First-principles data

At the HSE06 (partly with r2SCAN force constants) + T-matrix and Boltzmann transport level, a Be atom occupying a Sn lattice site (BeSn) in cassiterite (tin(IV) oxide) (charge -2, Be relaxed off the site, no free-carrier scattering, 1e20 defects/cm³, averaged over directions) (remark: the same calculation in r2SCAN missed its lab check on dopants that give free carriers; the defect's scattering is probably a little low) shows a lattice thermal conductivity at 300 K (with only the defect's force-constant change) of 26.2 W/(m K).